CsCl-type SiRu in Pm-3m, (110) surface, 8.2 Å film by PET-OMat-S (machine-learned potential) -> E_surf 1.56 J/m^2
HfRh3 in Pm-3m, (111) surface, 6.7 Å film by DFT-r2SCAN -> average nearest-neighbor distance 2.708 Å, z_max − z_min of the slab's atomic positions 4.399 Å, separation of the closest pair of atoms 2.694 Å
CsK₅Cl₆ in C2/m, monoclinic by HSE06@PBE -> calculated largest energy gap near the Fermi level 6.270 eV, calculated energy gap between occupied and unoccupied states 6.270 eV
Sn₂SSe, nanosheet by rSCAN -> ionization potential (IP) 4.43 eV
CaCuP in P6₃/mmc, hexagonal, (112̄0) slab, 8.0 Å thick by DFT-PBEsol -> calculated lowest direct bandgap 0.765 eV
hexagonal Ge2Bi2Te5 in P-3m1 by rev-vdW-DF2 -> calculated largest energy gap near the Fermi level 0.543 eV, calculated energy gap between occupied and unoccupied states 0.543 eV
Ga4Al4P3As5 in Pm, neutral Al vacancy (site 4 of 4), 32-atom cell by DFT-PBEsol -> mean outward relaxation of the nearest neighbours around the defect -0.114 Å, largest displacement of a host atom 0.274 Å
zinc-blende GaN in F-43m, (110) surface, 6.4 Å film by HSE06@PBE -> calculated lowest direct bandgap 2.895 eV [observed: bulk GaN (β, F-43m): band gap 3.23 eV (300 K, direct)]
MgCdZn₂O₄ in Pm, monoclinic by SevenNet-l3i5 (machine-learned potential) -> volume per atom 13.4 Å³/atom
BaPtSi₃ in I4mm, tetragonal, (100) slab, 4.4 Å thick by DFT-PBEsol -> density of states N(E) averaged over approximately EF ± 0.2 eV 0.552 states/eV per atom
NbVO5 in Cm by DFT-PBEsol -> lattice constant a 12.25 Å, unit-cell edge length b 3.699 Å, c-axis lattice parameter 4.009 Å, calculated density 4.092 g/cm3, average nearest-neighbor distance 1.758 Å, lattice parameter β (conventional cell) 90.81 deg
orthorhombic SrHfO₃ in Pnma, orthorhombic, (100) slab, 5.8 Å thick by DFT-PBEsol -> E_surf 1.20 J/m^2
cubic BAs in F-43m by DFT (LDA) -> polycrystalline longitudinal elastic wave velocity vl 7.760 km s⁻¹, transverse sound velocity vt of the polycrystalline aggregate 5.016 km s⁻¹, Debye temperature (elastic) 692.9 K [observed: Debye temperature 800 K (zincblende)]
4H hexagonal Ag, substitutional Pt impurity (Pt_Ag) (site 2 of 2), on 1 of 36 sublattice sites by DFT (LDA) -> density of states N(E) averaged over approximately EF ± 0.4 eV 0.293 states/eV per atom
Cu₄MnCdSn₂S₈ in Amm2, orthorhombic by DFT-PBE -> E_f -0.42 eV atom⁻¹
SrAlSi in P-6m2, Cd substituting for Al, 1 in 8 by SevenNet-l3i5 (machine-learned potential) -> substitutional energy 0.17 eV